DFT results

Formula & Case & Theory & Remark & Result \\
\hline
amorphous In-Ga-Zn-O (In:Ga:Zn = 2:3:1) & Ga atom (bonded to 4 O; 2.38 Å from the defect) at an O vacancy holding one H (charge +1; as H on metal; the missing O was bonded to 1 In, 2 Ga and 1 Zn; nearest metals Ga at 2.0 Å, Zn at 2.1 Å, In at 2.3 Å, Ga at 2.4 Å and Ga at 3.4 Å) & HSE06 on r²SCAN geometries & such values missed their lab check; a learned potential made the glass; includes a lasting rearrangement of the glass & quadrupole coupling C_Q of ⁷¹Ga -17.4 MHz \\
amorphous Ga2O3 & Ga atom (bonded to 5 O and 1 H; to 5 O without the defect; 2.05 Å from the defect) at interstitial H (charge -1; as H on metal; nearest metals Ga at 1.6 Å, Ga at 2.0 Å, Ga at 3.1 Å, Ga at 3.6 Å and Ga at 3.6 Å) & LAK on r²SCAN geometries & such values missed their lab check; a learned potential made the glass; usually not the lowest form at this charge & quadrupole coupling C_Q of ⁷¹Ga -12.6 MHz \\
a-GaZnO (Ga:Zn = 2:1) & Ga atom (bonded to 5 O; 3.78 Å from the defect) at an O vacancy with one H 3.5 Å away (charge -1; as H on metal; the missing O was bonded to 2 Ga and 1 Zn; the metals nearest to the vacant site are Ga at 1.3 Å, Ga at 1.8 Å, Zn at 2.1 Å, Ga at 3.2 Å and Ga at 3.5 Å) & HSE06 on r²SCAN geometries & such values missed their lab check; a learned potential made the glass; metals trap two of the electrons & quadrupole coupling C_Q of ⁷¹Ga 17.1 MHz \\
amorphous Ga-Zn oxide (Ga:Zn = 5:1) & Ga atom (bonded to 4 O; 2.70 Å from the defect) at an O vacancy with one H 2.9 Å away (charge -1; as H on metal; the missing O was bonded to 3 Ga; the metals nearest to the vacant site are Ga at 1.6 Å, Ga at 1.6 Å, Ga at 2.1 Å, Ga at 3.4 Å and Ga at 3.4 Å) & r²SCAN & such values missed their lab check; a learned potential made the glass; metals trap two of the electrons; the sign means little, as η is near 1 & quadrupole coupling C_Q of ⁷¹Ga -28.3 MHz; field-gradient asymmetry η 0.92 \\
a-InGaO (In:Ga = 1:5) & Ga atom (bonded to 5 O; 3.77 Å from the defect) at interstitial H (charge +1; as a hydroxyl; nearest metals Ga at 2.3 Å, Ga at 2.6 Å, Ga at 2.8 Å, Ga at 2.8 Å and Ga at 2.8 Å) & r²SCAN & such values missed their lab check; a learned potential made the glass; the sign means little, as η is near 1 & quadrupole coupling C_Q of ⁷¹Ga 21.3 MHz; field-gradient asymmetry η 0.99 \\
amorphous In-Ga oxide (In:Ga = 1:2) & Ga atom (bonded to 4 O; 3.15 Å from the defect) at interstitial H (charge -1; as H on metal; nearest metals Ga at 1.8 Å, In at 2.0 Å, In at 2.7 Å, Ga at 3.2 Å and In at 3.4 Å) & HSE06 on r²SCAN geometries & such values missed their lab check; a learned potential made the glass; usually not the lowest form at this charge & quadrupole coupling C_Q of ⁷¹Ga 25.6 MHz \\
a-GaZnO (Ga:Zn = 1:1) & Ga atom (bonded to 4 O; 3.36 Å from the defect) at an O vacancy (charge +2; the missing O was bonded to 2 Ga and 1 Zn; nearest metals Ga at 1.7 Å, Ga at 2.0 Å, Zn at 2.3 Å, Ga at 2.6 Å and Ga at 2.7 Å) & r²SCAN & such values missed their lab check; a learned potential made the glass & quadrupole coupling C_Q of ⁷¹Ga -24.2 MHz; field-gradient asymmetry η 0.85 \\